Simulation summary

Co2MnTa in Fm-3m
functional: r2SCAN+rVV10
net moment: 1.5 μB per atom

FeAsO4 in Pmn21, (100) surface, 11.6 Å film
functional: r2SCAN
remark: not the ground state
net moment: 0.8 μB per atom